IrLaC (space group #131) by r2SCAN meta-GGA (remark: metallic, and in good metals electrons carry most of the heat) => bulk-to-shear modulus ratio 3.01, speed of longitudinal sound waves 4.56 km s⁻¹, transverse elastic wave velocity v_t 2.19 km s⁻¹, average speed of sound 2.46 km s⁻¹, characteristic Debye temperature Θ 274 K, minimum lattice thermal conductivity 0.69 W/(m·K)
SnNi2Sr (space group #166) by r2SCAN meta-GGA (remark: metallic, and in good metals electrons carry most of the heat) => bulk-to-shear modulus ratio 2.22, speed of longitudinal sound waves 4.22 km s⁻¹, transverse elastic wave velocity v_t 2.24 km s⁻¹, average speed of sound 2.50 km s⁻¹, characteristic Debye temperature Θ 268 K, minimum lattice thermal conductivity 0.62 W/(m·K)
RuFe2Ba3O9 (space group #164) by r²SCAN+U (remark: metallic, and in good metals electrons carry most of the heat) => bulk-to-shear modulus ratio 2.05, speed of longitudinal sound waves 6.00 km s⁻¹, transverse elastic wave velocity v_t 3.26 km s⁻¹, average speed of sound 3.64 km s⁻¹, characteristic Debye temperature Θ 460 K, minimum lattice thermal conductivity 1.3 W/(m·K)
InAg2PdMg4 (space group #166) by r2SCAN meta-GGA (remark: metallic, and in good metals electrons carry most of the heat) => bulk-to-shear modulus ratio 2.51, speed of longitudinal sound waves 4.19 km s⁻¹, transverse elastic wave velocity v_t 2.14 km s⁻¹, average speed of sound 2.40 km s⁻¹, characteristic Debye temperature Θ 270 K, minimum lattice thermal conductivity 0.68 W/(m·K)